Simulation summary

compound	space group	case	functional	remark	surface energy [J/m²]
La2NTe	P4/nmm	(001) surface, 9.3 Å film	DFT-HSE06	doubtful: it includes the strain energy of another functional's geometry	0.31